Relaxed structures from a DFT study of Si on C's site at the C core of the basal 90° Shockley partial in SiC (P63mc)

They can include metastable forms and reference structures, such as a clean host or a free molecule. Learned potentials proposed many of the starting structures, and made any amorphous part.

The defect in the dipole's cell (C447Si449), relaxed in r2SCAN:
896
Lattice="19.5527 -20.1928 -1.5565 17.7566 20.1928 1.5522 0 0 12.3107" pbc="T T T"
C 8.843 -5.578 -0.068
C 17.579 -17.966 -0.015
Si 19.37 -17.342 -0.011
C 19.455 -15.449 -0.011
Si 15.94 -14.799 -0.012
Si 21.243 -14.823 -0.013
C 15.973 -12.91 -0.011
C 21.284 -12.92 -0.014
Si 14.208 -12.284 -0.011
Si 19.513 -12.288 -0.012
Si 24.853 -12.306 -0.02
C 14.209 -10.412 -0.012
C 19.522 -10.396 -0.011
C 24.865 -10.395 -0.014
Si 12.433 -9.81 -0.014
Si 17.743 -9.767 -0.01
Si 23.084 -9.754 -0.012
Si 28.433 -9.756 -0.016
C 12.415 -7.94 -0.018
C 17.722 -7.874 -0.009
C 23.077 -7.844 -0.009
C 28.442 -7.828 -0.009
Si 8.855 -7.41 -0.037
Si 14.169 -7.286 -0.01
Si 19.491 -7.242 -0.008
Si 24.858 -7.197 -0.008
Si 30.234 -7.202 -0.017
C 14.125 -5.402 -0.006
C 19.438 -5.352 -0.006
C 24.83 -5.285 -0.003
C 30.26 -5.286 -0.021
Si 10.648 -5.185 -0.015
Si 5.402 -4.815 -0.025
Si 15.873 -4.747 -0.005
Si 21.203 -4.707 -0.008
Si 32.08 -4.688 -0.012
Si 26.619 -4.617 0.031
Si 10.681 -3.078 0.03
C 5.474 -2.925 -0.025
C 15.776 -2.855 0.003
C 21.089 -2.811 -0.01
C 32.161 -2.783 -0.017
Si 13.987 -2.251 0.005
Si 3.776 -2.238 0.007
Si 19.27 -2.198 -0.004
Si 24.643 -2.116 0.013
Si 30.374 -2.108 -0.029
C 13.778 -0.362 0.03
C 19.056 -0.312 -0.001
C 36.009 -0.304 -0.007
C 26.564 -2.684 0.092
C 4.047 -0.345 0.068
Si 5.925 0.245 0.118
Si 11.99 0.251 0.07
Si 27.169 0.534 0.372
Si 9.407 0.234 1.213
Si 8.021 -4.887 1.45
C 8.013 -3.034 1.381
Si 25.079 0.532 1.404
C 8.969 2.115 1.417
C 20.231 -17.98 1.531
Si 22.039 -17.361 1.534
C 22.12 -15.464 1.528
C 16.807 -15.435 1.526
Si 18.585 -14.809 1.526
Si 23.919 -14.848 1.52
C 13.328 -12.891 1.528
C 18.625 -12.914 1.526
C 23.954 -12.936 1.521
Si 16.858 -12.285 1.527
Si 22.179 -12.294 1.525
C 11.551 -10.424 1.529
C 16.862 -10.401 1.527
C 22.191 -10.393 1.527
C 27.54 -10.403 1.522
Si 9.771 -9.827 1.526
Si 15.086 -9.782 1.528
Si 20.409 -9.762 1.528
Si 25.76 -9.751 1.525
C 9.764 -7.965 1.513
C 15.064 -7.897 1.527
C 20.392 -7.862 1.53
C 25.762 -7.829 1.53
Si 16.825 -7.258 1.53
Si 22.168 -7.225 1.53
Si 27.549 -7.185 1.534
C 6.248 -5.464 1.513
C 16.774 -5.372 1.533
C 22.12 -5.331 1.532
C 27.557 -5.266 1.547
Si 13.244 -4.794 1.544
Si 18.529 -4.727 1.533
Si 23.893 -4.676 1.534
Si 29.384 -4.655 1.532
C 2.879 -2.871 1.54
C 18.418 -2.833 1.535
C 23.777 -2.782 1.536
C 29.454 -2.759 1.533
Si 6.333 -2.358 1.54
Si 16.616 -2.217 1.544
Si 21.941 -2.175 1.533
Si 33.115 -2.173 1.526
C 1.341 -0.316 1.549
C 21.693 -0.293 1.531
C 33.359 -0.282 1.5
Si 19.894 0.328 1.541
Si 35.16 0.336 1.523
Si 29.926 0.392 1.524
C 3.353 2.196 1.549
C 19.725 2.22 1.543
Si 5.181 2.8 1.543
Si 10.757 2.776 1.521
Si 16.154 2.826 1.547
Si 21.469 2.864 1.541
Si 31.858 2.89 1.543
C 5.249 4.701 1.534
C 10.689 4.675 1.533
C 16.069 4.717 1.543
C 21.396 4.748 1.545
C 31.922 4.775 1.543
Si 7.056 5.316 1.508
Si 12.472 5.328 1.54
Si 17.839 5.357 1.543
Si 28.426 5.45 1.548
C 7.077 7.236 1.527
C 12.445 7.236 1.541
C 17.799 7.253 1.543
C 23.118 7.278 1.547
C 28.426 7.313 1.543
Si 10.655 7.862 1.538
Si 16.014 7.875 1.543
Si 21.341 7.885 1.544
Si 26.65 7.904 1.548
C 10.658 9.779 1.542
C 16.007 9.768 1.543
C 21.327 9.762 1.542
C 26.64 9.763 1.538
Si 14.23 10.407 1.543
Si 19.557 10.396 1.543
Si 24.856 10.361 1.539
C 24.842 12.219 1.534
C 14.25 12.312 1.546
C 19.568 12.286 1.543
Si 16.039 12.931 1.546
Si 21.343 12.896 1.54
C 16.093 14.825 1.548
C 21.383 14.778 1.54
Si 17.888 15.45 1.548
Si 11.547 -7.386 1.554
C 11.538 -5.549 1.577
C 13.229 -2.888 1.59
Si 27.661 -2.094 1.608
C 11.176 -0.318 1.639
C 16.392 -0.33 1.561
Si 3.148 0.304 1.566
Si 14.57 0.291 1.587
C 14.381 2.186 1.553
C 30.083 2.285 1.558
C 24.91 2.383 1.552
Si 26.662 2.986 1.602
C 26.665 4.841 1.574
Si 23.146 5.4 1.551
C 17.999 17.346 1.553
Si 16.252 17.995 1.551
C 28.156 -0.241 1.738
Si 11.511 -2.159 1.755
C 6.738 -0.522 1.756
C 8.276 -0.524 2.464
Si 8.803 -2.358 2.897
Si 8.885 -7.345 3.043
C 8.883 -5.478 3.014
Si 24.684 -2.12 3.045
C 30.819 -0.251 3.014
C 24.41 -0.239 3.001
Si 22.554 0.359 3.05
Si 7.942 2.73 2.973
C 7.954 4.652 3.027
C 17.574 -17.965 3.064
Si 19.366 -17.341 3.067
C 19.453 -15.448 3.066
Si 15.951 -14.787 3.066
Si 21.241 -14.821 3.065
C 15.98 -12.903 3.067
C 21.283 -12.92 3.064
Si 14.212 -12.287 3.069
Si 19.512 -12.289 3.066
Si 24.854 -12.308 3.057
C 14.214 -10.418 3.068
C 19.521 -10.397 3.067
C 24.867 -10.396 3.063
Si 12.439 -9.82 3.075
Si 17.743 -9.769 3.067
Si 23.085 -9.755 3.066
Si 28.432 -9.754 3.064
C 12.434 -7.964 3.081
C 17.722 -7.876 3.068
C 23.077 -7.844 3.068
C 28.441 -7.827 3.074
Si 14.179 -7.293 3.07
Si 19.491 -7.243 3.069
Si 24.859 -7.198 3.068
Si 30.234 -7.202 3.075
C 14.142 -5.413 3.073
C 19.437 -5.353 3.071
C 24.833 -5.289 3.069
C 30.261 -5.287 3.084
Si 5.402 -4.821 3.063
Si 10.629 -4.838 3.054
Si 15.883 -4.75 3.078
Si 21.202 -4.708 3.071
Si 32.086 -4.696 3.074
Si 26.622 -4.62 3.076
C 5.469 -2.942 3.082
C 10.575 -2.929 3.128
C 15.805 -2.854 3.096
C 21.084 -2.816 3.071
C 32.181 -2.802 3.077
C 26.572 -2.688 3.078
Si 3.767 -2.247 3.084
Si 14.03 -2.243 3.118
Si 19.269 -2.199 3.075
Si 30.411 -2.112 3.069
C 3.968 -0.348 3.108
C 19.048 -0.315 3.074
C 35.998 -0.302 3.074
Si 5.763 0.245 3.145
Si 0.5 0.322 3.091
Si 17.25 0.313 3.087
Si 32.563 0.359 3.051
C 6.068 2.136 3.066
C 11.672 2.168 3.107
C 17.071 2.207 3.083
C 22.354 2.245 3.082
C 32.711 2.252 3.076
C 27.526 2.373 3.149
Si 13.463 2.805 3.096
Si 18.826 2.845 3.08
Si 24.07 2.926 3.102
Si 34.485 2.868 3.075
Si 29.277 2.994 3.093
C 13.383 4.698 3.082
C 18.741 4.732 3.081
C 24.03 4.797 3.101
C 29.3 4.845 3.083
Si 9.758 5.292 3.066
Si 15.162 5.345 3.083
Si 20.501 5.373 3.083
Si 25.782 5.438 3.108
Si 31.071 5.429 3.082
C 9.758 7.218 3.075
C 15.124 7.247 3.082
C 20.463 7.261 3.083
C 25.768 7.303 3.092
Si 7.977 7.87 3.069
Si 13.335 7.868 3.082
Si 18.684 7.879 3.082
Si 23.992 7.895 3.088
Si 29.311 7.907 3.083
C 13.332 9.773 3.083
C 18.671 9.766 3.082
C 23.979 9.759 3.083
Si 11.553 10.425 3.081
Si 16.898 10.402 3.082
Si 22.208 10.386 3.081
C 11.568 12.347 3.085
C 16.917 12.299 3.084
C 22.21 12.265 3.08
Si 18.697 12.918 3.083
Si 23.983 12.86 3.072
Si 13.366 12.954 3.084
C 18.749 14.808 3.085
C 13.41 14.853 3.084
Si 20.534 15.426 3.083
Si 15.22 15.468 3.086
C 15.325 17.366 3.087
Si 18.904 17.98 3.093
C 13.713 -0.355 3.153
Si 11.84 0.284 3.225
Si 27.875 0.561 3.444
Si 8.34 0.218 4.291
C 8.049 -3.004 4.49
Si 29.969 0.537 4.472
C 8.797 2.09 4.502
C 20.229 -17.977 4.605
Si 22.036 -17.357 4.608
C 22.118 -15.462 4.602
C 16.805 -15.437 4.606
Si 18.584 -14.811 4.606
Si 23.918 -14.845 4.595
C 13.323 -12.897 4.607
C 18.625 -12.915 4.606
C 23.953 -12.935 4.596
Si 16.859 -12.285 4.607
Si 22.178 -12.294 4.602
C 11.548 -10.425 4.608
C 16.863 -10.402 4.607
C 22.192 -10.393 4.604
C 27.538 -10.403 4.599
Si 9.774 -9.815 4.599
Si 15.088 -9.782 4.607
Si 20.41 -9.761 4.606
Si 25.76 -9.75 4.603
C 9.768 -7.95 4.583
C 15.07 -7.898 4.608
C 20.395 -7.861 4.607
C 25.761 -7.827 4.608
Si 11.534 -7.333 4.593
Si 16.83 -7.26 4.609
Si 22.171 -7.223 4.607
Si 27.544 -7.176 4.613
C 6.256 -5.463 4.594
C 11.515 -5.465 4.587
C 16.78 -5.375 4.613
C 22.128 -5.325 4.609
C 27.534 -5.242 4.625
Si 8.02 -4.867 4.551
Si 13.255 -4.8 4.609
Si 18.533 -4.727 4.613
Si 23.905 -4.669 4.607
Si 29.338 -4.603 4.609
C 2.877 -2.865 4.621
C 13.193 -2.916 4.624
C 18.428 -2.834 4.619
C 23.813 -2.766 4.599
C 29.336 -2.63 4.605
Si 6.367 -2.299 4.606
Si 16.635 -2.215 4.628
Si 21.955 -2.173 4.603
Si 33.125 -2.174 4.608
C 1.355 -0.316 4.639
C 16.415 -0.328 4.629
C 21.695 -0.294 4.58
C 33.359 -0.283 4.606
Si 14.608 0.298 4.649
Si 19.894 0.328 4.603
Si 35.157 0.337 4.616
Si 25.118 0.384 4.601
C 3.366 2.191 4.633
C 14.404 2.192 4.628
C 19.72 2.22 4.617
C 24.957 2.282 4.633
C 30.142 2.387 4.621
Si 10.685 2.711 4.609
Si 5.201 2.786 4.626
Si 16.167 2.832 4.624
Si 21.463 2.864 4.618
Si 31.892 2.933 4.617
C 10.653 4.639 4.615
C 5.255 4.692 4.614
C 16.075 4.721 4.621
C 21.393 4.749 4.622
C 26.662 4.828 4.65
C 31.942 4.804 4.619
Si 7.062 5.302 4.587
Si 12.454 5.309 4.618
Si 17.843 5.36 4.621
Si 23.14 5.412 4.628
Si 28.426 5.44 4.632
C 7.08 7.229 4.604
C 12.436 7.226 4.619
C 17.8 7.254 4.621
C 23.113 7.285 4.626
C 28.425 7.307 4.624
Si 10.652 7.864 4.615
Si 16.016 7.876 4.621
Si 21.339 7.888 4.622
Si 26.65 7.905 4.628
C 10.658 9.78 4.619
C 16.007 9.769 4.621
C 21.325 9.765 4.621
C 26.642 9.764 4.619
Si 14.23 10.409 4.621
Si 19.556 10.396 4.621
Si 24.868 10.379 4.617
C 14.25 12.315 4.622
C 19.568 12.286 4.622
C 24.867 12.251 4.61
Si 16.039 12.932 4.623
Si 21.342 12.896 4.62
C 16.092 14.826 4.624
C 21.382 14.777 4.62
Si 17.888 15.451 4.625
C 17.997 17.35 4.63
Si 16.248 17.995 4.628
Si 11.424 -2.354 4.662
Si 27.38 -2.065 4.674
C 6.593 -0.4 4.685
Si 3.175 0.3 4.664
Si 26.668 2.968 4.676
C 11.033 -0.519 4.847
C 26.893 -0.235 4.799
C 9.487 -0.547 5.511
Si 8.972 -2.384 5.962
C 17.579 -17.966 6.14
Si 19.37 -17.342 6.145
C 19.456 -15.449 6.144
Si 15.94 -14.799 6.144
Si 21.244 -14.823 6.143
C 15.972 -12.909 6.144
C 21.285 -12.921 6.142
Si 14.207 -12.282 6.144
Si 19.514 -12.289 6.143
Si 24.852 -12.305 6.135
C 14.207 -10.409 6.144
C 19.523 -10.397 6.144
C 24.865 -10.394 6.141
Si 12.431 -9.8 6.142
Si 17.746 -9.769 6.145
Si 23.084 -9.754 6.143
Si 28.432 -9.755 6.139
C 12.417 -7.926 6.137
C 17.726 -7.876 6.147
C 23.076 -7.844 6.146
C 28.442 -7.827 6.146
Si 8.885 -7.355 6.119
Si 14.176 -7.288 6.145
Si 19.494 -7.242 6.147
Si 24.858 -7.196 6.147
Si 30.234 -7.202 6.138
C 8.891 -5.503 6.09
C 14.138 -5.41 6.149
C 19.443 -5.353 6.149
C 30.259 -5.286 6.134
Si 10.649 -4.89 6.137
Si 5.406 -4.813 6.131
Si 21.206 -4.707 6.148
Si 32.08 -4.688 6.143
C 10.65 -3.057 6.148
C 5.48 -2.925 6.131
C 21.096 -2.811 6.146
C 32.161 -2.783 6.138
Si 30.374 -2.108 6.126
C 24.233 -0.263 6.104
C 36.007 -0.304 6.148
C 30.641 -0.218 6.079
Si 22.49 0.349 6.131
Si 32.495 0.369 6.124
C 11.693 2.138 6.146
Si 7.952 2.731 6.088
C 7.957 4.654 6.124
Si 9.757 5.299 6.146
Si 7.976 7.872 6.146
C 24.83 -5.285 6.153
Si 15.882 -4.75 6.151
Si 26.619 -4.617 6.187
C 15.788 -2.856 6.159
C 26.564 -2.684 6.247
Si 3.78 -2.237 6.162
Si 14.004 -2.249 6.162
Si 19.281 -2.197 6.152
Si 24.643 -2.117 6.168
C 13.793 -0.358 6.187
C 4.05 -0.344 6.223
C 19.062 -0.311 6.155
Si 11.999 0.247 6.234
Si 0.495 0.324 6.165
Si 17.25 0.316 6.169
C 6.098 2.145 6.181
C 17.072 2.208 6.165
C 22.345 2.244 6.153
C 27.515 2.349 6.227
C 32.699 2.254 6.155
Si 13.47 2.807 6.156
Si 18.828 2.843 6.16
Si 24.065 2.93 6.155
Si 29.268 2.941 6.175
Si 34.481 2.866 6.157
C 13.384 4.699 6.157
C 18.742 4.731 6.16
C 24.027 4.799 6.16
C 29.294 4.813 6.169
Si 15.163 5.346 6.158
Si 20.502 5.373 6.161
Si 25.782 5.437 6.182
Si 31.064 5.418 6.16
C 9.757 7.223 6.153
C 15.125 7.246 6.158
C 20.463 7.261 6.161
C 25.768 7.303 6.168
Si 13.335 7.867 6.156
Si 18.684 7.88 6.16
Si 23.993 7.899 6.163
Si 29.309 7.908 6.162
C 13.334 9.771 6.158
C 18.671 9.766 6.16
C 23.983 9.767 6.157
Si 11.555 10.42 6.159
Si 16.898 10.402 6.16
Si 22.21 10.388 6.158
C 11.574 12.336 6.163
C 16.916 12.3 6.162
C 22.216 12.268 6.157
Si 18.697 12.919 6.161
Si 23.991 12.864 6.151
Si 13.368 12.951 6.163
C 13.415 14.85 6.167
C 18.749 14.809 6.163
Si 20.533 15.43 6.162
Si 15.222 15.467 6.165
C 15.33 17.365 6.167
Si 18.903 17.981 6.174
Si 5.928 0.246 6.274
Si 27.169 0.534 6.527
Si 9.406 0.216 7.352
C 8.06 -3.024 7.506
Si 8.028 -4.875 7.609
Si 25.078 0.532 7.56
C 8.97 2.109 7.565
C 20.231 -17.98 7.687
Si 22.039 -17.361 7.689
C 22.12 -15.464 7.683
C 16.808 -15.435 7.681
Si 18.585 -14.81 7.681
Si 23.919 -14.848 7.676
C 13.327 -12.89 7.683
C 18.625 -12.914 7.682
C 23.954 -12.936 7.676
Si 16.859 -12.285 7.682
Si 22.179 -12.294 7.68
C 11.548 -10.424 7.678
C 16.863 -10.402 7.682
C 22.192 -10.394 7.682
C 27.539 -10.403 7.678
Si 9.773 -9.814 7.678
Si 15.088 -9.783 7.682
Si 20.41 -9.762 7.684
Si 25.76 -9.751 7.68
C 9.767 -7.948 7.665
C 15.07 -7.9 7.68
C 20.393 -7.863 7.686
C 25.762 -7.829 7.685
Si 11.535 -7.335 7.678
Si 16.83 -7.26 7.684
Si 22.169 -7.225 7.686
Si 27.548 -7.185 7.69
C 6.255 -5.457 7.668
C 11.515 -5.471 7.682
C 16.78 -5.374 7.687
C 22.121 -5.331 7.688
C 27.556 -5.266 7.702
Si 13.247 -4.789 7.684
Si 18.534 -4.727 7.688
Si 23.894 -4.676 7.69
Si 29.384 -4.655 7.688
C 2.871 -2.871 7.687
C 13.177 -2.893 7.693
C 18.429 -2.833 7.687
C 23.779 -2.782 7.693
C 29.454 -2.759 7.688
Si 6.359 -2.356 7.673
Si 11.401 -2.303 7.65
Si 16.632 -2.214 7.692
Si 21.944 -2.175 7.69
Si 33.114 -2.173 7.682
C 11.157 -0.407 7.746
C 1.339 -0.316 7.703
C 16.4 -0.327 7.714
C 21.695 -0.293 7.688
C 33.359 -0.282 7.655
Si 3.145 0.305 7.718
Si 14.579 0.296 7.739
Si 19.896 0.329 7.698
Si 35.159 0.336 7.678
Si 29.926 0.392 7.679
C 3.351 2.197 7.703
C 14.387 2.188 7.706
C 19.726 2.221 7.699
C 30.083 2.284 7.713
C 24.91 2.382 7.707
Si 5.179 2.802 7.695
Si 10.753 2.777 7.668
Si 16.158 2.828 7.702
Si 21.469 2.864 7.696
Si 31.858 2.89 7.699
C 5.247 4.703 7.688
C 10.687 4.676 7.685
C 16.07 4.718 7.699
C 21.396 4.748 7.701
C 26.664 4.84 7.729
C 31.922 4.775 7.698
Si 7.054 5.318 7.661
Si 12.47 5.327 7.695
Si 17.84 5.358 7.698
Si 23.147 5.401 7.707
Si 28.425 5.449 7.703
C 7.076 7.238 7.68
C 12.444 7.236 7.696
C 17.798 7.253 7.698
C 23.118 7.28 7.702
C 28.424 7.312 7.698
Si 10.654 7.863 7.693
Si 16.014 7.875 7.698
Si 21.341 7.886 7.7
Si 26.65 7.909 7.703
C 10.658 9.78 7.697
C 16.006 9.768 7.699
C 21.328 9.764 7.697
C 26.643 9.771 7.693
Si 14.229 10.407 7.699
Si 19.557 10.396 7.698
Si 24.867 10.38 7.695
C 24.867 12.249 7.689
C 14.25 12.312 7.701
C 19.57 12.287 7.699
Si 16.038 12.931 7.701
Si 21.346 12.898 7.696
C 16.092 14.825 7.703
C 21.386 14.78 7.696
Si 17.886 15.45 7.703
C 17.994 17.346 7.707
Si 16.249 17.995 7.705
Si 27.661 -2.094 7.763
Si 26.662 2.986 7.758
C 6.739 -0.52 7.909
C 28.156 -0.241 7.893
C 8.271 -0.516 8.618
Si 8.797 -2.351 9.044
C 10.566 -2.938 9.14
Si 7.938 2.739 9.12
C 17.575 -17.965 9.22
Si 19.366 -17.341 9.223
C 19.453 -15.449 9.221
Si 15.951 -14.786 9.222
Si 21.241 -14.822 9.22
C 15.98 -12.903 9.222
C 21.283 -12.92 9.219
Si 14.212 -12.287 9.223
Si 19.512 -12.289 9.221
Si 24.855 -12.308 9.213
C 14.213 -10.417 9.222
C 19.521 -10.397 9.223
C 24.867 -10.396 9.219
Si 12.438 -9.818 9.211
Si 17.743 -9.769 9.223
Si 23.085 -9.755 9.221
Si 28.432 -9.755 9.22
C 12.432 -7.96 9.197
C 17.722 -7.876 9.225
C 23.077 -7.844 9.224
C 28.441 -7.827 9.229
Si 8.883 -7.346 9.201
Si 14.179 -7.292 9.215
Si 19.49 -7.243 9.225
Si 24.859 -7.198 9.224
Si 30.234 -7.203 9.231
C 8.879 -5.48 9.174
C 14.14 -5.412 9.217
C 19.437 -5.353 9.228
C 24.833 -5.289 9.225
C 30.261 -5.287 9.239
Si 5.399 -4.821 9.215
Si 10.622 -4.84 9.2
Si 15.881 -4.748 9.223
Si 21.202 -4.708 9.227
Si 32.086 -4.696 9.229
Si 26.622 -4.62 9.231
C 5.459 -2.942 9.205
C 15.802 -2.853 9.221
C 21.084 -2.816 9.228
C 32.181 -2.802 9.233
C 26.572 -2.688 9.234
Si 3.76 -2.246 9.224
Si 14.023 -2.24 9.219
Si 19.269 -2.199 9.232
Si 24.684 -2.121 9.201
Si 30.412 -2.112 9.225
C 19.048 -0.315 9.23
C 30.82 -0.251 9.17
C 35.998 -0.302 9.229
C 24.41 -0.239 9.157
Si 0.5 0.322 9.246
Si 17.249 0.313 9.244
Si 22.555 0.359 9.206
Si 32.563 0.359 9.207
C 6.066 2.139 9.217
C 11.666 2.152 9.232
C 17.071 2.207 9.24
C 22.354 2.245 9.238
C 32.711 2.252 9.231
Si 13.458 2.798 9.244
Si 18.826 2.845 9.236
Si 34.485 2.869 9.231
Si 29.277 2.994 9.248
C 7.952 4.657 9.177
C 13.38 4.694 9.236
C 18.741 4.732 9.237
C 29.3 4.845 9.238
Si 9.758 5.292 9.22
Si 15.16 5.343 9.238
Si 20.501 5.373 9.238
Si 31.071 5.43 9.237
C 9.758 7.219 9.23
C 15.123 7.245 9.237
C 20.462 7.262 9.237
C 25.768 7.305 9.245
Si 7.977 7.87 9.224
Si 13.334 7.867 9.237
Si 18.683 7.879 9.237
Si 23.993 7.9 9.24
Si 29.309 7.907 9.236
C 13.332 9.773 9.238
C 18.671 9.766 9.236
C 23.982 9.767 9.234
Si 11.553 10.425 9.237
Si 16.898 10.401 9.237
Si 22.21 10.389 9.235
C 11.568 12.347 9.24
C 16.917 12.299 9.239
C 22.216 12.269 9.234
Si 18.697 12.918 9.238
Si 23.99 12.867 9.227
Si 13.365 12.954 9.239
C 18.748 14.808 9.239
C 13.41 14.853 9.24
Si 20.532 15.427 9.236
Si 15.219 15.468 9.241
C 15.324 17.366 9.242
Si 18.899 17.98 9.244
C 13.705 -0.354 9.291
C 3.963 -0.347 9.26
Si 5.755 0.248 9.293
Si 11.82 0.263 9.33
C 27.526 2.372 9.304
Si 24.07 2.926 9.257
C 24.03 4.797 9.256
Si 25.782 5.439 9.262
Si 27.875 0.561 9.599
Si 8.323 0.25 10.432
C 7.99 -3.004 10.599
Si 11.501 -2.256 10.577
Si 29.969 0.537 10.627
C 8.79 2.112 10.649
C 9.765 -7.968 10.735
Si 11.544 -7.379 10.72
C 6.249 -5.466 10.748
C 11.53 -5.534 10.697
Si 8.014 -4.871 10.708
C 13.238 -2.911 10.73
Si 6.325 -2.296 10.733
C 21.694 -0.294 10.737
Si 7.063 5.303 10.742
C 20.23 -17.978 10.761
Si 22.037 -17.358 10.764
C 22.119 -15.463 10.757
C 16.805 -15.438 10.761
Si 18.584 -14.811 10.761
Si 23.919 -14.846 10.751
C 13.324 -12.898 10.762
C 18.624 -12.914 10.761
C 23.954 -12.935 10.752
Si 16.858 -12.284 10.762
Si 22.179 -12.294 10.757
C 11.552 -10.424 10.756
C 16.861 -10.4 10.762
C 22.191 -10.393 10.76
C 27.539 -10.404 10.755
Si 9.772 -9.828 10.75
Si 15.086 -9.78 10.761
Si 20.41 -9.761 10.761
Si 25.76 -9.75 10.758
C 15.063 -7.894 10.761
C 20.394 -7.86 10.763
C 25.761 -7.828 10.763
Si 16.824 -7.257 10.763
Si 22.171 -7.223 10.763
Si 27.544 -7.176 10.768
C 16.772 -5.372 10.767
C 22.127 -5.325 10.765
C 27.534 -5.242 10.781
Si 13.248 -4.803 10.752
Si 18.528 -4.727 10.767
Si 23.904 -4.669 10.763
Si 29.338 -4.603 10.764
C 2.879 -2.865 10.772
C 18.417 -2.834 10.77
C 23.811 -2.766 10.755
C 29.336 -2.63 10.76
Si 16.617 -2.217 10.773
Si 21.953 -2.173 10.76
Si 33.125 -2.174 10.763
Si 27.38 -2.065 10.829
C 6.58 -0.396 10.834
C 1.355 -0.317 10.794
C 16.405 -0.33 10.781
C 33.36 -0.283 10.761
Si 3.174 0.3 10.819
Si 14.595 0.291 10.797
Si 19.893 0.328 10.759
Si 35.157 0.337 10.771
Si 25.118 0.384 10.756
C 3.367 2.19 10.788
C 14.397 2.187 10.78
C 19.72 2.22 10.773
C 24.957 2.282 10.789
C 30.142 2.387 10.777
Si 10.683 2.702 10.751
Si 5.201 2.786 10.781
Si 16.162 2.828 10.778
Si 21.462 2.864 10.774
Si 31.892 2.933 10.772
Si 26.668 2.968 10.831
C 10.655 4.634 10.765
C 5.256 4.692 10.769
C 16.073 4.718 10.776
C 21.393 4.749 10.777
C 26.662 4.828 10.804
C 31.942 4.804 10.774
Si 12.454 5.306 10.772
Si 17.841 5.358 10.776
Si 23.14 5.412 10.782
Si 28.426 5.44 10.786
C 7.08 7.229 10.759
C 12.436 7.224 10.774
C 17.8 7.253 10.776
C 23.113 7.285 10.778
C 28.425 7.307 10.778
Si 10.653 7.863 10.77
Si 16.015 7.875 10.776
Si 21.339 7.888 10.776
Si 26.65 7.905 10.78
C 10.658 9.779 10.774
C 16.007 9.769 10.776
C 21.325 9.765 10.774
C 26.642 9.764 10.768
Si 14.23 10.409 10.776
Si 19.555 10.396 10.775
Si 24.868 10.379 10.772
C 14.25 12.315 10.778
C 19.567 12.286 10.775
C 24.866 12.251 10.766
Si 16.039 12.932 10.777
Si 21.342 12.896 10.773
C 16.092 14.826 10.779
C 21.381 14.776 10.773
Si 17.888 15.451 10.779
C 17.997 17.35 10.785
Si 16.248 17.995 10.783
C 11.016 -0.465 10.963
C 26.893 -0.235 10.955
C 9.458 -0.487 11.667
Si 8.755 -2.27 12.094
C 30.641 -0.218 12.234
Si 7.952 2.737 12.245
C 24.233 -0.263 12.26
Si 0.496 0.323 12.321
Si 17.241 0.312 12.323
Si 22.49 0.349 12.286
Si 32.496 0.369 12.279
C 6.099 2.144 12.337
C 11.688 2.141 12.298
C 17.067 2.205 12.32
C 22.345 2.244 12.308
C 32.699 2.254 12.31
Si 13.466 2.805 12.31
Si 18.825 2.841 12.315
Si 24.065 2.93 12.31
Si 29.268 2.942 12.331
Si 34.481 2.865 12.312
C 7.957 4.656 12.281
C 13.383 4.698 12.312
C 18.741 4.729 12.315
C 24.027 4.799 12.314
C 29.294 4.814 12.324
Si 9.759 5.294 12.3
Si 15.162 5.345 12.313
Si 20.501 5.372 12.316
Si 25.782 5.436 12.336
Si 31.064 5.418 12.315
C 9.759 7.22 12.308
C 15.125 7.246 12.314
C 20.463 7.261 12.316
C 25.768 7.302 12.322
Si 7.977 7.87 12.302
Si 13.335 7.866 12.311
Si 18.683 7.879 12.315
Si 23.992 7.894 12.316
Si 29.311 7.908 12.314
C 13.334 9.771 12.313
C 18.671 9.765 12.315
C 23.979 9.759 12.308
Si 11.555 10.42 12.314
Si 16.898 10.401 12.315
Si 22.208 10.386 12.312
C 11.574 12.336 12.318
C 16.916 12.299 12.316
C 22.211 12.266 12.31
Si 18.697 12.919 12.315
Si 23.984 12.859 12.306
Si 13.368 12.951 12.319
C 13.416 14.85 12.322
C 18.749 14.809 12.317
Si 20.533 15.429 12.315
Si 15.223 15.467 12.32
C 15.331 17.364 12.323
Si 18.904 17.98 12.327
C 27.515 2.35 12.383
